Formula  Symmetry  Case  Functional  Result
tetragonal Mg2HfGa5(100) slab  I4/mmm, No. 139  6.0 Å thin film  r²SCAN  electronic DOS in a window of about ±0.2 eV centered on the Fermi energy 0.530 states/eV per atom
orthorhombic Hf2Nb2CN2(100) slab  Imm2, No. 44  8.8 Å thin film  r²SCAN  average nearest-neighbour interatomic distance 2.148 Å; height difference between the highest and lowest nuclei in the film 7.076 Å; shortest nearest-neighbor distance 2.060 Å